Calculated properties

cubic Sc$_{2}$O$_{3}$, O-site N (N$_{O}$), net spin moment: 1 μB for charge +4, 2 μB for charge +3, metastable defect configuration for charge +3 | HSE (remark: it has rearranged away from the named sites; one charge is never the lowest (negative U); a lower electronic state was found; such barriers missed their lab check, and real ones can be far lower) | ΔE$_{b}$ for e⁻ capture (Marcus), initial charge state +4: 0.30 eV | classical activation energy for hole capture at charge +3, from the CC diagram: 1.15 eV | Marcus-theory energy barrier to hole capture, initial charge +3: 1.05 eV
zinc-blende ZnS, Zn-site Ge (Ge$_{Zn}$), μ$_{tot}$(q = +1) = 1 μB, μ$_{tot}$(q = 0) = 0 μB | HISS (remark: such barriers missed their lab check, and real ones can be far lower) | ΔE$_{b}$ for e⁻ capture (Marcus), initial charge state +1: 0.54 eV | classical activation energy for hole capture at charge 0, from the CC diagram: 1.00 eV | Marcus-theory energy barrier to hole capture, initial charge 0: 0.58 eV